Calculated properties

RPBE on rescaled r²SCAN geometries gives the Mn_Cu + H_i defect complex in cubic Cu (No. 225) (108-site supercell, 1.80 Å apart, sharing 3 host neighbours, H beside 3 Cu) (remark: not checked against measurements) a binding energy (positive if they attract) of -0.101 eV.